| formula | space group | system | functional | result | observed |
|---|---|---|---|---|---|
| Zn3HgSeSTe2 | P3m1 | - | MACE-MPA-0 (machine-learned potential) | lowest zone-centre optic mode frequency (negative when imaginary) 23.20 cm⁻¹ | - |
| SrBaZr2O6 | Amm2 | - | DFT-PBE | lowest zone-centre optic mode frequency (negative when imaginary) -25.77 cm⁻¹; average ε∞ 4.714; direction-averaged n(0) 2.171 | - |
| InAlPAs | R3m, no. 160 | -1.5% (0001) biaxial strain, out-of-plane dimension fixed | DFT-PBEsol | lowest zone-centre optic mode frequency (negative when imaginary) 62.07 cm⁻¹ | - |
| KNaH2 | P4/mmm, no. 123 | +1.5% shear, axes [110] and [001] | DFT (LDA) | lowest zone-centre optic mode frequency (negative when imaginary) -45.44 cm⁻¹; average ε∞ 3.239; direction-averaged n(0) 1.800 | - |
| Cd2SSe | R3m, no. 160 | - | SevenNet-0+D3(BJ) (machine-learned potential) | lowest zone-centre optic mode frequency (negative when imaginary) 29.48 cm⁻¹ | - |
| NiAs-type niobium monosulfide | - | +2% (0001) biaxial strain | DFT-PBEsol | lowest zone-centre optic mode frequency (negative when imaginary) 154.7 cm⁻¹ | - |
| BaMgTi2O6 | R3m, no. 160 | - | DFT-PBE | lowest zone-centre optic mode frequency (negative when imaginary) -158.5 cm⁻¹ | - |
| wurtzite copper(I) chloride | P6_3mc, no. 186 | ε_[1-100] = -0.8%, uniaxial | GFN1-xTB (tight binding) | lowest zone-centre optic mode frequency (negative when imaginary) 50.56 cm⁻¹ | - |
| In4GaSb3As2 | Imm2, no. 44 | - | PET-MAD-S 1.6 (machine-learned potential) | lowest zone-centre optic mode frequency (negative when imaginary) 40.62 cm⁻¹ | - |
| CoPtAl2 | P3m1, no. 156 | - | MACE-MPA-0 (machine-learned potential) | lowest zone-centre optic mode frequency (negative when imaginary) 26.22 cm⁻¹ | - |
| 2H-gallium(II) sulfide | - | - | PBE+D3(BJ) | lowest zone-centre optic mode frequency (negative when imaginary) 22.97 cm⁻¹ | - |
| B4 magnesium oxide | - | +3.6% shear, axes [1-100] and [0001] | r²SCAN+D4 | lowest zone-centre optic mode frequency (negative when imaginary) 198.0 cm⁻¹; average ε∞ 2.819; direction-averaged n(0) 1.679 | unstrained MgO (Fm-3m): electronic permittivity 2.945, refractive index 1.736 (mean index) |